{"formula": "diamond (C)", "case": "substitutional Cl, net spin 3 μB at charge 0 and 2 μB at charge -1", "xc": "HISS", "remark": "the spin is unsure; such values missed their lab check", "PL band width W(0 K) for electron capture by the 0 state [eV]": 0.40, "spectral width of the emission at T = 0 K (h⁺ capture, initial q = -1) [eV]": 0.38}